Compound	Symmetry	Method	a [Å]	Lattice parameter b [Å]	Lattice parameter c [Å]	D_calc [g/cm³]	⟨d_NN⟩ [Å]	Ga–neighbour distance averaged over the 5 closest atoms [Å]
Ga2Rh2Y	Fmmm	DFT-r2SCAN	5.964	5.968	9.909	8.177	2.598	2.452